CoPd in P-6m2, (11-20) surface, 5.3 Å film / HSE06 (remark: doubtful: it includes the strain energy of another functional's geometry) / specific surface energy: 1.46 J/m2
ordered In<sub>0.625</sub>Ga<sub>0.375</sub>Te<sub>0.25</sub>Se<sub>0.75</sub> in P3m1 / HSE06+D3(BJ) / calculated largest energy gap near the Fermi level: 0.836 eV / calculated ε(lowest unoccupied) − ε(highest occupied): 0.836 eV
TiVRuSi2 in Pmc21 / WC / electronic density of states near the Fermi level (within about 0.4 eV): 0.852 states/eV per atom
Sc<sub>6</sub>Ir<sub>5</sub>Pt in Cmmm, neutral Sc antisite on the Ir site (site 3 of 3), 36-atom simulation cell / PBEsol / electronic density of states near the Fermi level (within about 0.4 eV): 0.514 states/eV per atom
CdIn2O4 in I41/amd, V substituting for In, 1 in 8 / HLE16 / net spin magnetization integrated over the cell: 2 μ_B / largest on-site spin moment: 2.138 μ_B
TiMnIrSn in F-43m, (110) facet, thickness t = 6.5 Å / r2SCAN+rVV10 (remark: doubtful) / largest on-site spin moment: 4.306 μ_B
Mg<sub>2</sub>Rh in Cmcm, neutral O in an interstitial position, 36-atom simulation cell / MS-PBEl / electronic density of states near the Fermi level (within about 0.4 eV): 0.300 states/eV per atom
Rh<sub>5</sub>AgIn<sub>4</sub> in P4/mmm, (101) facet, thickness t = 6.2 Å / r2SCAN / calculated VBM–CBM gap: 0.00 eV
V3B2 in P4/mbm, Ni substituting for V (12-fold site), 16.7% Ni / LDA / electronic density of states near the Fermi level (within about 0.4 eV): 0.618 states/eV per atom
NiCo<sub>2</sub>Te<sub>4</sub> in I4<sub>1</sub>/amd, neutral Ni interstitial, 28-atom simulation cell, with respect to the elemental phases / rMS-RPBEl (remark: doubtful: it includes the strain energy of another functional's geometry) / ΔE<sub>f</sub>: 0.32 eV
Ti3SiO in Cmcm / SevenNet-l3i5 (machine-learned potential) (remark: without LO-TO splitting) / highest-frequency Γ mode without LO–TO splitting: 436 cm-1
NaGeBiTe<sub>3</sub> in P3m1 / rVV10 / directionally averaged hole effective mass (harmonic mean): 0.436 m_e
NbMo<sub>2</sub>Al<sub>8</sub> in C2/m, (100) facet, thickness t = 4.5 Å / SevenNet-0 (machine-learned potential) / specific surface energy: 1.59 J/m2
ordered Sc<sub>0.5</sub>Al<sub>0.5</sub>N in P4/nmm, (001) facet, thickness t = 8.4 Å / optB88-vdW (remark: doubtful: it includes the strain energy of another functional's geometry) / specific surface energy: 1.22 J/m2
H<sub>2</sub>Cu<sub>3</sub>O<sub>2</sub>F<sub>4</sub> in P2<sub>1</sub>/c / r2SCAN+D3(BJ) (remark: not the ground state) / largest on-site spin moment: 0.759 μ_B
Pb4SnSe4Te in Cm, Sb substituting for Pb (site 2 of 4), 1 in 12 / PBEsol / calculated ε(lowest unoccupied) − ε(highest occupied): 0.000 eV
Pt<sub>3</sub>Sn<sub>2</sub> in Cmcm / r2SCAN / electronic density of states near the Fermi level (within about 0.4 eV): 0.369 states/eV per atom
B10N8AsP in C222 / PBEsol / formation energy per atom: -0.76 eV/atom
Ba<sub>2</sub>CN<sub>2</sub>Br<sub>2</sub> in C2/m / PET-OMat-S (machine-learned potential) / volume per atom: 27.7 Å^3/atom
Sc<sub>2</sub>BiO in P4/nmm, (100) facet, thickness t = 10.5 Å / PBEsol / electronic density of states near the Fermi level (within about 0.2 eV): 0.586 states/eV per atom
HfAu4 in Fmmm / SOGGA / electronic density of states near the Fermi level (within about 0.4 eV): 0.389 states/eV per atom
Mg<sub>4</sub>IrCu<sub>2</sub>, (0001)-cut slab, thickness: approx. 14 Å, indexing: ordered cell, substitution: Al for outermost Mg / r2SCAN / electronic density of states near the Fermi level (within about 0.2 eV): 0.444 states/eV per atom
RhCo<sub>4</sub>Pt<sub>3</sub> in C2/m, (010) facet, thickness t = 4.0 Å / r2SCAN / electronic density of states near the Fermi level (within about 0.2 eV): 0.933 states/eV per atom / spin polarization near the Fermi level: -57.86 % / largest on-site spin moment: 2.209 μ_B
ordered In<sub>0.5</sub>Ga<sub>0.5</sub>P in Cm / r2SCAN / cell length a: 13.29 Å / cell length b: 4.003 Å / lattice parameter c: 6.979 Å
TaRh<sub>6</sub>Pt<sub>5</sub> in Cmmm, (010) facet, thickness t = 17.4 Å / mBEEF / electronic density of states near the Fermi level (within about 0.2 eV): 1.147 states/eV per atom
CaZnSiGeN<sub>4</sub> in I-4 / HSE06 / directionally averaged hole effective mass (harmonic mean): 1.537 m_e / alloy formation enthalpy from the I-4 parent compounds CaZnSi<sub>2</sub>N<sub>4</sub> and CaZnGe<sub>2</sub>N<sub>4</sub>: 14.60 meV per atom
Au<sub>4</sub>InSn<sub>2</sub>Sb in Pmm2 / PET-OMat-S (machine-learned potential) / highest Γ-point phonon frequency of the simulation cell: 122.6 cm-1
Sr<sub>2</sub>CoTeO<sub>6</sub> in P2<sub>1</sub>/c, Mn substitutional on Co, 1 in every 4 substituted / r2SCAN+rVV10 / substitution energy: -1.93 eV
TiSn3S6Se2 in P-3m1, neutral Sn vacancy (next to 3 S and 3 Se), 36-atom cell / GW (G0W0 from PBEsol) / calculated largest energy gap near the Fermi level: 1.299 eV / calculated ε(lowest unoccupied) − ε(highest occupied): 1.299 eV
Sr<sub>4</sub>IrO<sub>6</sub> in R-3c, Cd substitutional on Ir, 1 in every 4 substituted / r2SCAN+rVV10 / substitution energy: 0.21 eV
LaRhP in I4<sub>1</sub>md, (110) facet, thickness t = 5.8 Å / r2SCAN / nearest-neighbor distance averaged over all atoms: 2.521 Å / geometric slab thickness excluding atomic radii: 4.138 Å / minimum distance between any two atoms: 2.282 Å
skutterudite BaRu<sub>4</sub>Sb<sub>12</sub>, Os substitutional on Ru, 1 in every 8 substituted / PBEsol / electronic density of states near the Fermi level (within about 0.4 eV): 0.641 states/eV per atom